## monoclinic PbTiO3 (lead(II) titanate) [C2/c], P_O center (site 2 of 3), site fraction 1/24
DFT-r2SCAN results
net μ_spin per cell: 1 μ_B
largest atomic spin magnetic moment: 0.454 μ_B

## CuNO3 [R-3c], Ag substituting for Cu, 1 in 8
WC results
calculated widest gap in the density of states around EF: 0.490 eV
calculated highest occupied to lowest unoccupied eigenvalue gap: 0.490 eV

## Ca9In3N2 [P-3m1]
v2-sregTM results
average DOS within approximately ±0.4 eV of the Fermi level: 0.731 states/eV per atom

## monoclinic Au3In2Bi2 [C2/m]
DFT-r2SCAN results
cell length a: 14.60 Å
lattice constant b: 4.185 Å
c lattice constant: 5.800 Å
mass density: 11.62 g/cm3
nearest-neighbor distance averaged over all atoms: 2.840 Å
lattice angle β of the conventional cell: 92.51 degrees

## monoclinic AsSBr [P21/m], Ge_As center, site fraction 1/8
r2SCAN+D3(BJ)-ATM results
remark: doubtful: a missing or small moment may come from starting with too little spin, or none
calculated widest gap in the density of states around EF: 1.219 eV
calculated highest occupied to lowest unoccupied eigenvalue gap: 0.000 eV
expt.: undoped AsSBr (phase not stated): optical gap 2.67 eV (absorption edge)

## Ca2YAu3 [Cmmm]
DFT (LDA) results
remark: doubtful: it includes the strain energy of another functional's geometry
E_form: -0.82 eV/atom

## (110)-oriented orthorhombic IrRh3 surface [Pmmm], 6.6 Å slab
DFT-r2SCAN results
surface energy: 2.32 J/m2

## rhombohedral RbNa2Au3Bi2 [R-3m], Cs_Rb center, site fraction 1/4
DFT-r2SCAN results
remark: doubtful: the k-mesh, or the interpolation on it, may be too coarse
cell length a: 5.871 Å
c lattice constant: 23.93 Å
average distance from the dopant site to its 18 nearest neighbors: 4.098 Å
ΔV_atom/V_atom: 2.080 %

## (010)-oriented orthorhombic Rb2AgTaS4 surface [Fddd], 13.5 Å slab
DFT-HSE06 results
surface energy: 0.18 J/m2

## monoclinic ZnPb2SnSe2S2 [P21/m]
DFT-r2SCAN results
remark: doubtful: it includes the strain energy of another functional's geometry
E_form: -0.58 eV/atom

## Zr5CuSb3 [P63/mcm], neutral Cu vacancy, 36-atom cell, from the pure elements
DFT-HSE06 results
remark: doubtful: it includes the strain energy of another functional's geometry
E_form: 0.90 eV

## monoclinic CsRb4F5 [C2/m]
PET-MAD-S 1.6 (machine-learned potential) results
lowest zone-center optical phonon frequency (negative if imaginary): 47.27 cm-1

## monoclinic Sn4Se3SC4N4F4 [Pm]
B3LYP results
calculated energy band gap: 3.75 eV

## trigonal HfTi4S10 [P-3m1], neutral Vac_S center (site 2 of 5), 60-site supercell, all Δμ = 0 relative to the elemental phases
PET-OMAD-S+D3(BJ) (machine-learned potential) results
E_form: 3.03 eV

## triclinic TaNb3S10 [P1]
DFT-PBEsol results
mean atomic volume: 20.3 A^3/atom

## tetragonal CaFeNiSi2 [I-4m2]
PET-OMat-S (machine-learned potential) results
single-crystal elastic constant C44: 81.33 GPa
Hill-averaged Poisson ratio: 0.223
longitudinal sound speed in the polycrystalline material: 6.712 km s⁻¹
polycrystalline transverse sound velocity: 4.007 km s⁻¹
θD^el: 533.1 K

## Zr8C4N [R-3m]
PET-MAD-S 1.6 (machine-learned potential) results
B0: 133 GPa

## orthorhombic Ca2Ga2O5 [Ima2], P_O center (6-fold site), site fraction 1/20
DFT-PBEsol results
remark: doubtful
calculated widest gap in the density of states around EF: 0.574 eV

## tetragonal Rb4RhO5 [I4], Cl_O center (site 1 of 2), site fraction 1/15
DFT-r2SCAN results
remark: doubtful: the moment doesn't fit the electron count, so bands are partly filled on this k-mesh
net μ_spin per cell: 8.142 μ_B
largest atomic spin magnetic moment: 1.253 μ_B

## triclinic Ta3Ti2VC6 [P-1], neutral H_i center, 24 atoms/cell
DFT-r2SCAN results
average DOS within approximately ±0.4 eV of the Fermi level: 0.306 states/eV per atom

## cubic AuGa2 [Fm-3m]
DFT-r2SCAN results
E_form: -0.23 eV/atom

## stannite Cu2HgGeS4 [I-42m], Br_S center, site fraction 1/16
DFT (LDA) results
remark: doubtful: it includes the strain energy of another functional's geometry
substitutional energy: 0.62 eV

## orthorhombic RuNi3Si2 [Pmc21]
optB88-vdW results
average DOS within approximately ±0.4 eV of the Fermi level: 0.594 states/eV per atom

## 4Hc-tantalum(IV) selenide, Na_Ta center (site 1 of 2), site fraction 1/12
DFT-r2SCAN results
remark: doubtful: a label or description may not fit the structure that was computed
average DOS within approximately ±0.4 eV of the Fermi level: 0.547 states/eV per atom

## tetragonal HfIrRhSn [I-4m2], Ta_Hf center, site fraction 1/8
r2SCAN+D3(BJ)+SOC results
average DOS within approximately ±0.4 eV of the Fermi level: 0.473 states/eV per atom

## (010)-oriented orthorhombic Pt6Ni5Si surface [Cmmm], 5.8 Å slab
DFT-PBEsol results
surface energy: 2.44 J/m2

## MgHgZnS3 [Imm2], (010) surface, 4.0 Å film
DFT-HSE06 results
calculated energy band gap: 2.98 eV

## InGa4Sb5 [I-4]
DFT-r2SCAN results
cell length a: 9.821 Å
c lattice constant: 6.220 Å

## Hf3TaS2Te5Se [Pm]
rVV10 results
mean atomic volume: 27.9 A^3/atom

## (110)-oriented orthorhombic TiSnS4 surface [Imma], 10.0 Å slab
DFT-r2SCAN results
electron affinity χ: 5.35 eV

## (001)-oriented monoclinic Rh3Ni2CuAl6 surface [C2/m], 18.7 Å slab
r2SCAN+rVV10 results
average DOS within approximately ±0.2 eV of the Fermi level: 0.415 states/eV per atom

## (100)-oriented tetragonal Cd5OS4 surface [I-4m2], 6.1 Å slab
DFT-HSE06 results
remark: doubtful: the cells may differ in a second way, such as a distortion that only some of them made, so their differences needn't come from the stated change
film thickness (nucleus to nucleus): 4.586 Å